Simulation summary

Calculations on RbLu(SeO4)2 (space group P-3) with DFT-r2SCAN yield a heat of formation of -1.7 eV/atom.
With DFT-r2SCAN, we obtain for Sr2CaZn3 (space group P4/mmm) a heat of formation of -0.2 eV/atom.
Calculations on Pd₆La₂SbP (space group Pmmn, #59) with DFT-r2SCAN yield a heat of formation of -0.9 eV/atom.
Calculations on Bi₂Ni₄Hf₃Sb₂ (space group I4̄2m, #121) with DFT-r2SCAN yield a heat of formation of -0.5 eV/atom.
With r2SCAN+rVV10, we obtain for SnCa₃Se₄ (space group Cmmm, #65) a heat of formation of -1.8 eV/atom.
With DFT-r2SCAN, we obtain for In₃AuPt₄Sr₂ (space group P4̄m2, #115) a heat of formation of -0.7 eV/atom.
With DFT-r2SCAN, we obtain for Sn₄Ca₄Sr₃ (space group Immm, #71) a heat of formation of -0.7 eV/atom.
Calculations on Al₂PtNiCo₂Mn₂ (space group P4̄m2, #115) with DFT-r2SCAN yield a heat of formation of -0.6 eV/atom.
With DFT-r2SCAN, we obtain for Ga₉Ni₂Ba₃ (space group Immm, #71) a heat of formation of -0.4 eV/atom.
With r2SCAN+rVV10, we obtain for ScLiCs₂At₆ (space group Fm3̄m, #225) a heat of formation of -1.3 eV/atom.
Calculations on EuNaBO₃ (space group C2/m, #12) with DFT-r2SCAN yield a heat of formation of -2.7 eV/atom.
With r2SCAN+U, we obtain for PuZnO₄ (space group Pnc2, #30) a heat of formation of -2.2 eV/atom.
With DFT-r2SCAN, we obtain for VSrCsO₄ (space group P2₁/m, #11) a heat of formation of -2.8 eV/atom.
With r2SCAN+rVV10, we obtain for Bi₆Y₅Sr (space group C2/m, #12) a heat of formation of -1.1 eV/atom.
With DFT-r2SCAN, we obtain for Al₄Au₃La₂Ge (space group P4̄m2, #115) a heat of formation of -0.8 eV/atom.
With DFT-r2SCAN, we obtain for GaNi₂La (space group Pmmn, #59) a heat of formation of -0.5 eV/atom.
With DFT-r2SCAN, we obtain for SnGa₂Pd₉ (space group P4/mmm, #123) a heat of formation of -0.5 eV/atom.
With DFT-r2SCAN, we obtain for GaAgTl₂F₆ (space group Fm3̄m, #225) a heat of formation of -2.2 eV/atom.
With DFT-r2SCAN, we obtain for TaLaN₃ (space group Cm, #8) a heat of formation of -1.4 eV/atom.
With r2SCAN+U, we obtain for PuCa₂NaF₈ (space group I4/mmm, #139) a heat of formation of -4.0 eV/atom.
With DFT-r2SCAN, we obtain for BaCoGe (space group C2/m) a heat of formation of -0.4 eV/atom.
Calculations on PuAgNaCl₆ (space group P3̄1c, #163) with r2SCAN+U yield a heat of formation of -1.7 eV/atom.
With DFT-r2SCAN, we obtain for TaCa₂Na₃O₆ (space group C2/m, #12) a heat of formation of -2.8 eV/atom.
Calculations on Na5W14O44 (space group P-1) with r2SCAN+U yield a heat of formation of -2.2 eV/atom.